First-principles data

compound  symmetry  case  method  remark  result
cadmium manganite  Imma, #74  -  DFT-r2SCAN  -  hole effective mass mh* harmonically averaged over directions 0.987 mₑ; VRH shear modulus G 50.44 GPa; Young's modulus (Voigt–Reuss–Hill average) 135.0 GPa; largest local magnetic moment (spin contribution) 4.089 μ_B; ν (Hill average) 0.338; polycrystalline longitudinal sound velocity 5.979 km/s
HfSiO4  Cmmm  +2.4% biaxial strain in the (010) plane, other dimensions held  DFT-r2SCAN  -  hole effective mass mh* harmonically averaged over directions 1.654 mₑ; mean in-plane normal stress in the tension-positive convention 17.49 GPa
M'-type lutetium tantalate  -  +2% biaxial strain in the (100) plane, other dimensions held  BEEF-vdW  doubtful  hole effective mass mh* harmonically averaged over directions 1.962 mₑ
krypton  Fm-3m, #225  -  HISS  doubtful  hole effective mass mh* harmonically averaged over directions 2.667 mₑ
antimony pentachloride  P6_3/mmc, #194  at 1 GPa  vdW-DF-cx  doubtful  hole effective mass mh* harmonically averaged over directions 3.704 mₑ
BaAgNaSe2  Cmme, #67  on the lattice of BaAgCuSe2  DFT (LDA)  -  hole effective mass mh* harmonically averaged over directions 0.504 mₑ
C6H7BrO3  P1, #1  -  DFT (LDA)  doubtful  hole effective mass mh* harmonically averaged over directions 4.133 mₑ
C9H4Cl3IO  P-1  -  r²SCAN+D3(BJ)  doubtful  hole effective mass mh* harmonically averaged over directions 2.463 mₑ
ScInGa2S6  Imm2, #44  -  DFT-r2SCAN  -  hole effective mass mh* harmonically averaged over directions 0.382 mₑ
BaIn2B2O7  Cmcm, #63  -  DFT (LDA)  -  hole effective mass mh* harmonically averaged over directions 1.944 mₑ
PdS2Br6  P-1, #2  -  DFT (LDA)  doubtful  hole effective mass mh* harmonically averaged over directions 1.365 mₑ
Ga2BN3  Imm2, #44  at 10 GPa  BLYP  -  hole effective mass mh* harmonically averaged over directions 0.532 mₑ
calcium carbide  I4/mmm, #139  +1.5% biaxial strain in the (001) plane  mBJ  doubtful  hole effective mass mh* harmonically averaged over directions 2.529 mₑ
rhombohedral perovskite lanthanum gallate  -  +3.6% shear strain between [0001] and [1-100]  WC  -  hole effective mass mh* harmonically averaged over directions 1.287 mₑ
Zr3Pt4P4  I-42m, #121  -  TASK  -  hole effective mass mh* harmonically averaged over directions 0.278 mₑ
C14H22CuN4  P-1, #2  -  PBEsol+SOC  doubtful  hole effective mass mh* harmonically averaged over directions 7.600 mₑ
C14H10Br2  P21/c  at 0.5 GPa  rVV10  -  hole effective mass mh* harmonically averaged over directions 4.338 mₑ
Mg4CdZnS6  P2/m, #10  -  optB86b-vdW  -  hole effective mass mh* harmonically averaged over directions 0.774 mₑ
C22H12S4  P-1, #2  at 4 GPa  MS0  doubtful  hole effective mass mh* harmonically averaged over directions 3.166 mₑ
6H-Ba4Ta2O9  P6_3/m, #176  at 8 GPa  optPBE-vdW  -  hole effective mass mh* harmonically averaged over directions 2.476 mₑ
NaAlS2  R-3m  on the lattice of AgAlS2  PBEsol+U  -  hole effective mass mh* harmonically averaged over directions 0.754 mₑ
SnC2O4  C2/c  -0.5% biaxial strain in the (001) plane  rev-vdW-DF2  doubtful  hole effective mass mh* harmonically averaged over directions 1.393 mₑ
Ge6SSe4Te  Cm, #8  -  vdW-DF-cx  doubtful: the gap is so narrow that the bands may be inverted  hole effective mass mh* harmonically averaged over directions 0.194 mₑ
MgB2Se4  I4/m, #87  -  DFT-PBEsol  -  hole effective mass mh* harmonically averaged over directions 0.493 mₑ; VRH shear modulus G 22.20 GPa; Young's modulus (Voigt–Reuss–Hill average) 54.92 GPa; C11 54.64 GPa; C12 20.30 GPa
SrMg2Bi2O8  R-3  -  mBJ  -  hole effective mass mh* harmonically averaged over directions 3.517 mₑ
Cd2ZnSSe2  Cmc2_1, #36  -2.4% uniaxial strain along [100]  DFT-r2SCAN  -  hole effective mass mh* harmonically averaged over directions 0.324 mₑ; energy difference ΔE with respect to the unstrained lattice 2.850 meV/atom; axial stress under uniaxial loading (tensile positive) -1.414 GPa
NaBa2O6At  Fm-3m, #225  -  DFT-PBEsol  doubtful  hole effective mass mh* harmonically averaged over directions 1.552 mₑ
Ca3HfTiO7  I4mm  at 4 GPa  DFT-r2SCAN  -  hole effective mass mh* harmonically averaged over directions 1.334 mₑ
C2H6Cl5TaTe  Cmc2_1, #36  at 4 GPa  rVV10  -  hole effective mass mh* harmonically averaged over directions 1.187 mₑ
zirconium titanate  I4_1md, #109  at 3 GPa  revTPSS  -  hole effective mass mh* harmonically averaged over directions 1.991 mₑ
r-boron nitride  -  at 3 GPa  rVV10  doubtful  hole effective mass mh* harmonically averaged over directions 0.918 mₑ
bismuth niobate  Cmc2_1, #36  -  DFT-r2SCAN  -  hole effective mass mh* harmonically averaged over directions 1.475 mₑ